1. K4Zn3In2Sb3 (space group P3m1): r2SCAN+rVV10 bulk elastic modulus 25 GPa
2. rhombohedral ZIS: r²SCAN calculated density 4.33 g cm⁻³, decomposition energy ΔEd (compound minus competing phases) 69 meV per atom, cohesive energy Ec 3.34 eV per atom; vs experiment: density = 4.38 g/cm³ ((III)a layered polytype)
3. Mn2FeSb (space group #63): r²SCAN net magnetization 2.47 μB/atom
4. InSbO2 (space group #74): HSE06+D3 ΔHf -1.06 eV per atom
5. Li2CuAuO4 (space group #67): r²SCAN net magnetization 0.00 μB/atom
6. CoSnF6 (space group R-3): r²SCAN calculated bandgap energy 1.96 eV
7. KZrF5 (space group #119): r²SCAN calculated density 2.53 g cm⁻³, decomposition energy ΔEd (compound minus competing phases) 106 meV per atom, cohesive energy Ec 5.30 eV per atom
8. Mn2NF (space group #8): r²SCAN calculated density 4.81 g cm⁻³, cohesive energy Ec 4.32 eV per atom, DOS at EF 0.034 per eV per atom
9. NaCaAgC4 (space group R3m): PBEsol, harmonic PBEsol frequency of the lowest zone-center optical mode (imaginary given as negative) 58 1/cm, PBEsol maximum zone-center phonon frequency without the nonanalytic term 1943 1/cm, PBEsol-calculated frequency of the lowest-lying cell-doubling phonon (negative for an unstable mode) 8 1/cm, GGA-PBEsol frequency of the leading phonon instability (negative, 0 if absent) 0 1/cm, ω_max (PBEsol phonons) 1945 1/cm, mean vibrational frequency calculated with the PBEsol functional 389 1/cm
10. Li3Mn4O7 (space group R3): r2SCAN+U largest local moment 4.12 Bohr magnetons, saturation magnetisation μ_0M_s 1.53 T, energetic preference for ferromagnetism over the lowest-lying alternative ordering 12 meV per magnetic atom
11. ZrTa2B6 (space group #194), compare: mixture: RPBE volume V from the Hammer–Hansen–Nørskov functional (RPBE) 9.66 Å^3/atom, RPBE formation energy -0.765 eV per atom
12. KFeBO4 (space group #14): r2SCAN+U net magnetization 0.00 μB/atom